Calculated properties

LuTaS4 (space group P2/c)
functional: hybrid DFT (HSE06)
lowest zone-center optical phonon frequency (negative if imaginary): 65.41 cm^-1

yttrium silver selenide (YAgSe2) (space group C2)
functional: PET-OMAD-S (machine-learned potential)
lowest zone-center optical phonon frequency (negative if imaginary): 49.21 cm^-1

GePb6Sn5 (space group P3m1)
functional: PET-MAD-S 1.6 (machine-learned potential)
lowest zone-center optical phonon frequency (negative if imaginary): 13.47 cm^-1

lithium thallium sulfide (LiTlS) (space group P3m1), applied [0001]–[1-100] shear of +1.12%
functional: DFT (PBEsol)
lowest zone-center optical phonon frequency (negative if imaginary): 107.7 cm^-1
average electronic part of the relative permittivity: 7.451
static refractive index n(0) averaged over directions: 2.730

Pt2CuB (space group P-3m1)
functional: hybrid DFT (HSE06)
lowest zone-center optical phonon frequency (negative if imaginary): 118.8 cm^-1

intermetallic HfMo3 (space group P4/mmm)
functional: DFT (PBEsol)
lowest zone-center optical phonon frequency (negative if imaginary): 149.9 cm^-1
ab-plane electron-phonon resistivity at room temperature: 6.112 micro-ohm cm
c-axis resistivity due to electron-phonon scattering at room temperature: 6.203 micro-ohm cm
λ: 0.342
electron mean free path at room temperature: 11.89 nm

AlAs3In3Sb (space group Amm2)
functional: DFT (r2SCAN)
lowest zone-center optical phonon frequency (negative if imaginary): 42.76 cm^-1

copper gold oxide (CuAuO2) (space group R-3m)
functional: DFT (r2SCAN)
lowest zone-center optical phonon frequency (negative if imaginary): -38.79 cm^-1